Within r²SCAN+rVV10, ZrO2 (Pca2₁) doped with Si at 3.12% of the cation sublattice (relaxed lattice parameters and positions (zero stress), one Zr31SiO64 SQS, no configurational averaging) (remark: not checked against measurements) is found to have a mean optical dielectric constant of 5.01.
Within transition-state theory with Eckart tunneling on PW6B95-D3(BJ)//ωB97X-D3(BJ), the gas-phase silylation reaction HfF4 + SiH2Cl2 → Hf(SiHCl2)F3 + HF (remark: not checked against measurements) is found to have a log₁₀ of the rate coefficient in cm³ molecule⁻¹ s⁻¹ at 100 °C in the high-pressure limit of -41.4, a log₁₀ of the rate coefficient in cm³ molecule⁻¹ s⁻¹ at 200 °C in the high-pressure limit of -35.6, a log₁₀ of the rate coefficient in cm³ molecule⁻¹ s⁻¹ at 300 °C in the high-pressure limit of -31.8 and a log₁₀ of the rate coefficient in cm³ molecule⁻¹ s⁻¹ at 400 °C in the high-pressure limit of -29.1.